First-principles data

1. BiN2F3 (P21/m, No. 11): r2SCAN+rVV10 theoretical least direct gap 5.42 eV, theoretical band gap with spin-orbit coupling 4.72 eV
2. C16H16NO2Ru (P-1, No. 2): HSE06 theoretical least direct gap 3.43 eV, theoretical band gap with spin-orbit coupling 3.42 eV
3. CaAgZn2F8 (I-4m2): r2SCAN theoretical least direct gap 0.84 eV
4. Ca2CoC (I-42d, No. 122): HSE06 theoretical least direct gap 0.47 eV
5. tetrahedral lithium iron(III) oxide: HSE06 theoretical least direct gap 4.73 eV
6. Sr2Zr7O16 (R-3, No. 148): GW (G₀W₀@r2SCAN) theoretical least direct gap 6.27 eV, quasiparticle weight at valence top 0.76, quasiparticle weight at conduction bottom 0.81, theoretical band gap with spin-orbit coupling 6.13 eV, theoretical least direct gap with spin-orbit coupling 6.27 eV
7. ScMoF6 (Fm-3m): GW (G₀W₀@r2SCAN) theoretical least direct gap 5.84 eV, theoretical band gap with spin-orbit coupling 5.71 eV, quasiparticle weight at valence top 0.77, quasiparticle weight at conduction bottom 0.78
8. C12H10Cl2HgN4O2 (P2/c, No. 13): HSE06 theoretical least direct gap 3.88 eV, theoretical band gap with spin-orbit coupling 3.88 eV, theoretical least direct gap with spin-orbit coupling 3.88 eV
9. SrYAgSe3 (C2/m, No. 12): HSE06 theoretical least direct gap 1.59 eV, theoretical band gap with spin-orbit coupling 1.50 eV
10. Li3Pm2DyTe6 (C2/m, No. 12): HSE06 (remark: 4f levels left out) theoretical least direct gap 2.10 eV, theoretical band gap with spin-orbit coupling 1.14 eV, theoretical least direct gap with spin-orbit coupling 2.01 eV
11. Na2SrP4O12 (P4/nbm, No. 125): HSE06 theoretical least direct gap 7.45 eV, theoretical band gap with spin-orbit coupling 7.45 eV
12. KRhF4 (C2/c): HSE06 theoretical least direct gap 3.21 eV, theoretical band gap with spin-orbit coupling 3.16 eV
13. RaAl(BO3)F2 (P-62c, No. 190): r2SCAN theoretical least direct gap 6.83 eV, theoretical band gap with spin-orbit coupling 6.64 eV
14. ZnGaF6 (R-3): HSE06 theoretical least direct gap 1.28 eV
15. Ba4Co6F19 (C2, No. 5): HSE06 theoretical least direct gap 2.09 eV
16. K3Ta2MoO9 (C2/m, No. 12): r2SCAN+U theoretical least direct gap 0.62 eV, theoretical band gap with spin-orbit coupling 0.59 eV
17. Fe3Cr2Sn(PO4)6 (P1, No. 1): HSE06 theoretical least direct gap 1.75 eV
18. BaPu(AsO4)2 (C2/m, No. 12): HSE06 theoretical least direct gap 3.36 eV
19. NaRaY(BO3)2 (R-3, No. 148): HSE06 theoretical least direct gap 5.24 eV, theoretical band gap with spin-orbit coupling 5.24 eV, theoretical least direct gap with spin-orbit coupling 5.24 eV
20. NaVSe2 (R-3m, No. 166): HSE06 theoretical least direct gap 0.86 eV
21. Na3TcBr7 (Cm, No. 8): r2SCAN+rVV10 theoretical least direct gap 1.52 eV
22. Rb3Ca2SnCl9 (P-3m1, No. 164): HSE06 theoretical least direct gap 4.81 eV, theoretical band gap with spin-orbit coupling 4.51 eV, theoretical least direct gap with spin-orbit coupling 4.69 eV
23. CsAsH (C2/m): HSE06 theoretical least direct gap 1.30 eV, theoretical band gap with spin-orbit coupling 1.31 eV
24. Ba2GaBiO (P21/m, No. 11): HSE06 theoretical least direct gap 0.62 eV, theoretical band gap with spin-orbit coupling 0.42 eV, theoretical least direct gap with spin-orbit coupling 0.47 eV